DFT results

| Crystal | Space group | Theory | Remark | Result | measured |
|---|---|---|---|---|---|
| Cr2P3O10 | P21/m | r²SCAN+U | - | crystal density 3.43 g cm⁻³ | - |
| rhombohedral Ba<sub>2</sub>CaSi<sub>2</sub>O<sub>6</sub> | R-3m | r2SCAN | - | crystal density 4.28 g cm⁻³ | - |
| tetragonal La<sub>2</sub>Pd<sub>4</sub>Sn<sub>3</sub>Ge | P-4m2 | r2SCAN | - | crystal density 8.53 g cm⁻³ | - |
| triclinic Cu<sub>3</sub>Co<sub>3</sub>Te<sub>2</sub>O<sub>16</sub> | P1 | r²SCAN+U | - | crystal density 5.77 g cm⁻³; DFT+SOC formation energy -0.856 eV/atom | - |
| LaCuZn2 | F-43m | r2SCAN | elastically unstable | crystal density 7.18 g cm⁻³ | - |
| hexagonal CsScCl<sub>3</sub> | P6<sub>3</sub>/mmc | r²SCAN+rVV10 | - | crystal density 3.40 g cm⁻³ | - |
| tetragonal CdSe (cadmium(II) selenide) | P4<sub>2</sub>/mnm | r²SCAN+rVV10 | - | crystal density 5.33 g cm⁻³ | CdSe (hexagonal, P63mc): density = 5.655 g/cm³ (single crystal, 298 K) |
| HfFeCo2B | P4/mmm | r2SCAN | - | crystal density 10.6 g cm⁻³ | - |
| SrLaAuS3 | Cmcm | r2SCAN | elastically unstable | crystal density 5.82 g cm⁻³ | - |
| rhombohedral CaMgAg<sub>2</sub>Au<sub>4</sub> | R-3m | r2SCAN | elastically unstable | crystal density 11.7 g cm⁻³ | - |
| C7H3NO6U | P212121 | r²SCAN+rVV10 | - | crystal density 3.21 g cm⁻³ | - |
| tetragonal BaBiSe<sub>2</sub>F | P4/nmm | r²SCAN+rVV10 | - | crystal density 6.49 g cm⁻³ | - |
| hexagonal TaS<sub>2</sub> (tantalum disulphide) | P6<sub>3</sub>/mmc | r²SCAN+rVV10 | - | crystal density 6.36 g cm⁻³ | density = 6.86 g/cm³ (hexagonal) |
| orthorhombic LaBiMn<sub>2</sub>O<sub>6</sub> | Pmc2<sub>1</sub> | r²SCAN+U | - | crystal density 7.49 g cm⁻³ | - |
| Ca5Cr3O12Cl | P63 | r²SCAN+U | - | crystal density 3.22 g cm⁻³ | - |
| TiRhAl | P63/mmc | r2SCAN | - | crystal density 6.70 g cm⁻³ | - |
| monoclinic SrGaMoO<sub>5</sub> | C2/c | r²SCAN+U | - | crystal density 5.13 g cm⁻³ | - |
| tetragonal BaLaO | P4/nmm | r²SCAN+rVV10 | - | crystal density 4.21 g cm⁻³ | - |
| orthorhombic Ba<sub>2</sub>Zn<sub>2</sub>Sn<sub>3</sub> | Cmcm | r2SCAN | - | crystal density 6.15 g cm⁻³ | - |
| orthorhombic Ba (elemental barium) | Cmcm | r2SCAN | - | crystal density 3.45 g cm⁻³ | Ba (Im-3m): density = 3.6 g/cm³ (298 K, from structural data) |
| monoclinic CsPuSnCl<sub>6</sub> | C2 | r²SCAN+rVV10 | - | crystal density 3.58 g cm⁻³ | - |
| monoclinic Y<sub>4</sub>N<sub>2</sub>Te<sub>2</sub>S | C2/m | r2SCAN | - | crystal density 5.31 g cm⁻³ | - |
| LaNb7O19 | P321 | r2SCAN | elastically unstable | crystal density 5.33 g cm⁻³ | - |
| Re2Sb4O13 | P-1 | r²SCAN+rVV10 | - | crystal density 6.00 g cm⁻³ | - |
| monoclinic C<sub>4</sub>H<sub>12</sub>F<sub>6</sub>N<sub>2</sub>Si | C2/c | r²SCAN+rVV10 | - | crystal density 1.84 g cm⁻³ | - |
| tetragonal CuAu<sub>4</sub>In<sub>4</sub> | I-42m | r2SCAN | elastically unstable | crystal density 11.1 g cm⁻³ | - |
| tetragonal PdPt<sub>5</sub>Cu<sub>4</sub> | P4/mmm | r2SCAN | - | crystal density 16.1 g cm⁻³ | - |
| Sr2Pt3InSn4 | P-4m2 | r2SCAN | - | crystal density 9.31 g cm⁻³ | - |
| monoclinic Cu<sub>2</sub>TiF<sub>8</sub> | C2/m | r²SCAN+rVV10 | - | crystal density 4.17 g cm⁻³ | - |
| beta1-divanadium hydride | - | r2SCAN | elastically unstable | crystal density 6.00 g cm⁻³ | - |
| monoclinic CaAg(SeO<sub>4</sub>)<sub>2</sub> | C2/m | r2SCAN | - | crystal density 4.06 g cm⁻³ | - |
| tetragonal Ba<sub>2</sub>Sc<sub>2</sub>As<sub>2</sub>O | I4/mmm | r2SCAN | - | crystal density 4.46 g cm⁻³ | - |